crystal  symmetry  case  theory  remark  result
amorphous In-Ga-Zn oxide (In:Ga:Zn = 4:1:1)  -  O atom (bonded to 4 In at 2.10 to 2.31 Å), defect-free, quenched sample 2  LAK on r²SCAN geometries  such values missed their lab check; a learned potential made the glass; the sign means little, as η is near 1  ¹⁷O QCC (C_Q) -2.27 MHz
the aqueous cleavage of the Si-N bond of Si(NH2)3-NHSiH3 (a cluster model of silicon nitride) by NH3  -  3 further explicit waters, etchant at 1 mol/L, associative path  r²SCAN-D4/SMD//B3LYP-D4  this method missed its lab check; ωB97M-V's Si-N barriers are far below those from measured etch rates  Gibbs energy of activation at 25 °C taken as the largest increase from the reactants or any preceding minimum 96.2 kJ/mol; base-10 logarithm of the per-bond Eyring rate in s⁻¹ at 25 °C and an etchant concentration of 1 mol L⁻¹ -4.1
third intermediate in the aqueous cleavage of the Si-O bond of Si(OSiH3)2F-OSiH3 (a cluster model of SiO2) by F⁻  -  3 further explicit waters, etchant at 1 mol/L, associative path; at this point: adduct  B3LYP-D4/C-PCM  -  Si–O(leaving group) distance 2.006 Å
the reaction P2* → 2 P* on Mo(110)  -  -  harmonic transition-state theory on optB88-vdW//rev-vdW-DF2  the same calculation in rev-vdW-DF2 missed its lab check on barriers; no saddle was found on the path  log10 k<sub>b</sub> (s⁻¹ per site, unit coverages) at 300 °C 1.2
HiPr-amd adsorbed on Cu(111)  -  HiPr-amd: N,N'-diisopropylacetamidine  rev-vdW-DF2  this method missed its lab check on binding energies  harmonic Gibbs free energy of adsorption at 10 Pa and 200 °C 0.36 eV; harmonic Gibbs free energy of adsorption at 10 Pa and 300 °C 0.65 eV; harmonic Gibbs free energy of adsorption at 10 Pa and 400 °C 0.94 eV
InP (F-43m) with Be on 3.7% of the In sites (7.3×10²⁰ cm⁻³)  -  periodic array of neutral dopants, at the undoped r2SCAN+rVV10 lattice, no spin-orbit coupling  LAK on r²SCAN geometries  not checked against measurements  doped-to-undoped band velocity ratio at the Fermi surface, corrected for supercell band folding 0.97; Fermi-surface spectral weight of the unfolded band 98 %; projection of the band onto Be atoms at the Fermi surface 0.5 %; projection of the pristine host band onto the atom the dopant replaces, at the Fermi surface 1.0 %
orthorhombic NiSi  Pnma, #62  isolated 0.56 nm thick (001) slab, 8-atomic-layer slab, both surfaces Si-terminated, unrelaxed spacing of 0.59 Å to the subsurface Ni layer, T = 300 K, transport along [010]  RPBE on rescaled r²SCAN geometries  not checked against measurements; a slightly lower magnetic state may exist  ballistic conductance per unit width at E − E<sub>F</sub> = -0.2 eV 5.00 G₀/nm; ballistic conductance per unit width at E − E<sub>F</sub> = -0.1 eV 6.67 G₀/nm; ballistic conductance per unit width at E − E<sub>F</sub> = +0.1 eV 6.31 G₀/nm; ballistic conductance per unit width at E − E<sub>F</sub> = +0.2 eV 5.95 G₀/nm
amorphous phase of In-Ga-Zn-O with 3:1:2 cation stoichiometry  -  defectless  r²SCAN with semicore states  such values missed their lab check; a learned potential made the glass  site-averaged absolute NQCC (C_Q) of O-17, mean across 7 quenched structures 3.23 MHz; average magnitude of the ¹⁷O quadrupole coupling constant C_Q, lowest of 7 melt-quenched structures 2.95 MHz; mean absolute ¹⁷O quadrupolar coupling constant C_Q (maximum of 7 quenched samples) 3.48 MHz; scatter (1σ) of the mean size of the quadrupole coupling C_Q of ¹⁷O (over 7 quenched samples) 0.18 MHz; mean size of the quadrupole coupling C_Q of ⁶⁷Zn (mean over 7 quenched samples) 20.9 MHz; mean size of the quadrupole coupling C_Q of ⁶⁷Zn (lowest of 7 quenched samples) 18.7 MHz